Compound & Space group & System & Functional & Remark & Result \\
\hline
tetragonal NaLiMgSe2 & No. 119 & - & HSE06 & - & density ρ 3.033 g/cm3; average nearest-neighbor distance 2.744 angstrom; a-axis length 4.153 angstrom; c lattice constant 13.47 angstrom; ⟨d⟩ from the Na site to its 20 NNs 3.806 angstrom \\
Ag3TiAl4 & P4/mmm & on the lattice of Ag3CoAl4 & r²SCAN & without LO-TO splitting & highest Γ-point phonon frequency 354 cm^-1 \\
cubic CoSnSi & No. 216 & - & PBEsol & - & density of states within about 0.4 eV of the Fermi energy 0.477 states/eV per atom; highest Gamma-point phonon wavenumber of the calculated cell 277.3 cm^-1; enthalpy of mixing ΔH_mix from the Fm-3m end members CoSi2 and CoSn2 179 meV per atom \\
rhombohedral Mn3Co4Zn & No. 166 & - & GAM & - & magnetic moment 1.99 μB/atom \\